Computed values

Crystal; Symmetry; System; measured; Theory; Remark; Result
monoclinic ordered Sc0.75In0.25N; C2/c; +3% biaxial strain in the (001) plane, other dimensions held; -; DFT-r2SCAN; -; "hole effective mass (harmonic mean over directions) 0.524 m_e; energy difference ΔE with respect to the unstrained lattice 30.94 meV per atom; average of the two in-plane principal stresses (tension taken as positive) 13.58 GPa"
AuCu3; Pmm2; -; AuCu3 (phase not stated): formation enthalpy -6.84 kcal/mol (298.15 K); RPA@r²SCAN; doubtful: it includes the strain energy of another functional's geometry; E_form -0.02 eV atom⁻¹
orthorhombic GeSi5; C222; -; -; rSCAN; -; effective mass of electrons 0.33 m_e
rhombohedral AgCa2Cl6Li; R3; +2% biaxial strain in the (0001) plane; -; DFT-HSE06; -; effective mass of electrons 0.49 m_e
rhombohedral CrF6Sb; R-3; -; -; HSE03; -; largest local magnetic moment (spin contribution) 2.870 μB
trigonal Nb2Re2Se5Te3; P3m1; on the lattice of Pt2Re2Se5Te3; -; rev-vdW-DF2; doubtful; largest local magnetic moment (spin contribution) 0.380 μB
Ni8AuInSn2; P3m1; -; -; MACE-MPA-0 (machine-learned potential); -; volume per atom 13.8 Å3/atom
trigonal H6MgSr2; P-3m1; +2% uniaxial strain along [11-20], other dimensions held; -; DFT (LDA); -; calculated E_g^dir 2.724 eV